TaRe (space group Pm-3m), (100) surface by r2SCAN meta-GGA -> work function 3.17 eV
InNb3O8 (space group P-1) by r2SCAN+rVV10 -> net moment 0.00 μB/atom
Ta₂Ir₈Si(112) (space group P4/mmm) by r2SCAN meta-GGA -> work function 5.15 eV
AgHgCdTe3 (space group C2/m), (11-2) surface by r2SCAN+rVV10 -> work function 5.14 eV
K2Cd3Te4 (space group Pm) by r2SCAN+rVV10 -> energy of formation -0.80 eV/atom
ScNi4Sn (space group F-43m), (331) surface, no spin by r2SCAN meta-GGA -> surface energy 1.82 J/m2
Nd4CuAl3O12 (space group P-1), neutral O vacancy, O-rich by r2SCAN meta-GGA -> defect formation energy 2.54 eV
Mg2In4SeS7 (space group Cm) by an optimally tuned hybrid (PBE-based) -> tuned share of exact exchange at short range 30.1 %, spread of the Wannier function that it's tuned on 1.97 Å²
Cr₁₇FeSi₃₆ (space group P4/mmm), compare: mixture by DFT (PBEsol) -> volume in PBEsol 11.60 Å³ per atom, formation energy in PBEsol -0.470 eV per atom, largest moment on an atom in PBEsol 0.84 μB
stannite Cu₂CdSiTe₄ (space group I-42m) by r2SCAN meta-GGA -> density 5.77 g/cm³, energy above competing phases 10 meV/atom, cohesive energy 3.06 eV/atom; vs observed: density = 5.8811 g/cm³ (tetragonal, calculated from X-ray cell)
YCuSeS (space group P3m1) by r2SCAN meta-GGA -> volume 21.8 Å³/atom
BeSi4O9 (space group Ccc2) by HSE06 hybrid DFT -> calculated band gap 7.60 eV
HfCl2 (space group P63/mmc) by HSE06+D3 -> net moment 0.00 μB/atom
CsLaTi2O6 (space group P4/mmm) by HSE06 hybrid DFT -> calculated least direct gap 3.89 eV
Pr₃Fe₂Sb₆ (space group P2/c) by r2SCAN meta-GGA -> energy of formation -0.75 eV/atom
Ti₂Co(105) (space group I4/mmm) by r2SCAN meta-GGA -> work function 3.83 eV